Simulation summary

Q: What does r²SCAN give for CoMn in Pm-3m ((110) plane strained biaxially by +3.6%, remaining dimensions unchanged)?
A: The lowest optical phonon at the zone centre (negative if imaginary) is 232.5 cm⁻¹.

Task: estimate the r²SCAN result for Bi4GaIn3 in I-42m.
Answer: lowest optical phonon at the zone centre (negative if imaginary) 25.58 cm⁻¹

Q: What does SG4 give for GaAl4N2P3 in I-4m2 (+1.6% biaxial strain in the (001) plane)?
A: The lowest optical phonon at the zone centre (negative if imaginary) is 86.82 cm⁻¹.

Q: What does rVV10 give for PtS6Se2Sn3 in P3m1 (uniaxial strain ∥ [11-20]: +2.4%, transverse dimensions constant)?
A: The lowest optical phonon at the zone centre (negative if imaginary) is 14.61 cm⁻¹.

Q: What does LDA give for ScRh2In in Fm-3m?
A: The lowest optical phonon at the zone centre (negative if imaginary) is 171.2 cm⁻¹.

Q: What does MACE-MPA-0 (machine-learned potential) give for anti-CdI2-type ditantalum carbide (applied [11-20]–[1-100] shear of +1.2%)?
A: The lowest optical phonon at the zone centre (negative if imaginary) is 112.6 cm⁻¹.

Task: estimate the r²SCAN result for Mn4ScTi in F-43m (remark: doubtful).
Answer: lowest optical phonon at the zone centre (negative if imaginary) -58.12 cm⁻¹

Q: What does r²SCAN give for Ge3Pb2S2Se3 in R3m (at 0.5 gigapascals)?
A: The lowest optical phonon at the zone centre (negative if imaginary) is -26.48 cm⁻¹.

Q: What does LC-ωPBE give for Bi2LaLi3 in P-3m1?
A: The lowest optical phonon at the zone centre (negative if imaginary) is 68.87 cm⁻¹.

Q: What does HSE06 give for Cd2STe in Pmn21 (at 0.5 GPa)?
A: The lowest optical phonon at the zone centre (negative if imaginary) is 34.71 cm⁻¹.

Q: What does HISS give for Ba2CaSb2Sc in P-4m2?
A: The lowest optical phonon at the zone centre (negative if imaginary) is 48.41 cm⁻¹.

Task: estimate the PBEsol result for BN3Ti4 in R-3m.
Answer: lowest optical phonon at the zone centre (negative if imaginary) 165.7 cm⁻¹, resistivity from phonons at 300 K (in the basal plane) 25.62 μΩ cm, resistivity from phonons at 300 K (along c) 37.44 μΩ cm, electron-phonon coupling constant λ 0.532 and electrons' mean free path at 300 K 5.950 nm

Q: What does HSE06 give for CuHfNi in I4mm?
A: The lowest optical phonon at the zone centre (negative if imaginary) is 159.6 cm⁻¹.

Q: What does PBEsol give for Sc2In3AlN6 in Cmmm?
A: The lowest optical phonon at the zone centre (negative if imaginary) is -176.7 cm⁻¹.

Q: What does HSE06+D3(BJ) give for InGaS2Se in Cmc21 (-2.25% uniaxial strain along [010], other dimensions held)?
A: The lowest optical phonon at the zone centre (negative if imaginary) is 44.95 cm⁻¹.

Q: What does PBEsol give for AsBaGaRh2 in I4mm (ε_biax = +0.5% in the (100) plane)?
A: The lowest optical phonon at the zone centre (negative if imaginary) is 93.17 cm⁻¹.